Simulation summary

At the r²SCAN ΔSCF on r²SCAN+rVV10 geometries level, a C atom (in C6H19HfN4; bonded to 2 H, N and C; one of 2 alike) of the adsorbed product of the step O-Hf(NEtMe)3* + N2H4 → O-Hf(NEtMe)2(NHNH2)* + HNEtMe (earlier: Hf(NEtMe)4 binds at O-H and loses NEtMe as HNEtMe) on α-cristobalite SiO2(101) with 4.9 single silanols per nm² (coverage 0.61 per nm²) (remark: its lab check passed, but had no case like this; the product may have lower forms) shows a C 1s BE (vs. E_vac of the adsorbate-free surface, one-point calibration to experiment) of 290.75 eV.